Q: What does PET-OMAD-S (machine-learned potential) give for WZr3Ge3Si5 (P2, #3)?
A: The E_f is -0.51 eV/atom.

Task: estimate the DFT (PBE) result for NiSi (Pmmn) (at 4 GPa).
Answer: longest Ni bond length in the first coordination shell 2.658 Å and volume change -2.285 %

Q: What does DFT (PBE) give for Al3As2Sb (I-4m2, #119)?
A: The theoretical energy gap is 1.09 eV.

When FeYO3 (Pnma) is measured, the band gap is 2.58 eV (indirect, n-type).
Q: What does DFT (LDA) give for FeYO3 (P6_3/mmc, #194) (ε_biax = +4.5% in the (0001) plane) (remark: not the ground state)?
A: The theoretical energy gap is 0.00 eV.

Q: What does PET-MAD-S 1.6+D3(BJ) (machine-learned potential) give for AgNa4F3Br2 (Immm, #71) ([010] axis strained uniaxially by +2%)?
A: The average volume per atom is 18.1 Å³ per atom.

Task: estimate the DFT (PBEsol) result for Zn5SSe4 (R3m) (+0.5% biaxial strain in the (0001) plane).
Answer: hole conductivity effective mass (directional harmonic mean) 0.247 mₑ and E_strain 0.234 meV atom⁻¹

Task: estimate the DFT (PBE) result for Au5Sb (R32, #155).
Answer: mean density of states in a window of roughly ±0.2 eV centred on E_F 0.274 states/eV per atom

Task: estimate the rSCAN result for TlGaBi2 (P4/mmm) (on the lattice of TlInBi2) (remark: doubtful: the k-mesh, or the interpolation on it, may be too coarse).
Answer: mean density of states in a window of roughly ±0.2 eV centred on E_F 0.485 states/eV per atom and mean Fermi speed 6.945 10⁵ m/s